Formula & Symmetry & Functional & Elastic tensor component C$_{44}$ [GPa] & Largest local spin magnetic moment μ$_{spin}$ [μ_B] & Poisson's ratio (Voigt–Reuss–Hill average) & Longitudinal wave velocity of the polycrystalline aggregate [km/s] & Polycrystalline transverse sound velocity [km/s] & Debye temperature Θ$_{D}$ from the average sound velocity [K] \\
\hline
ScMnFe$_{4}$ & F$\bar{4}$3m, No. 216 & PBEsol & 96.34 & 3.227 & 0.290 & 6.324 & 3.439 & 492.3 \\